Crystal; Symmetry; Method; Theoretical energy band gap [eV]
Fe-Co compound Fe5Co2; R-3m, rhombohedral; r2SCAN meta-GGA; 0.00
yttrium nickel germanide YNi2Ge3; I4/mmm, tetragonal; r2SCAN meta-GGA; 0.00
Cd8Se7S; F-43m; DD-r²SCANH with spin-orbit coupling; 1.76
defect chalcopyrite cadmium gallium telluride; I-4, tetragonal; r²SCANh; 2.11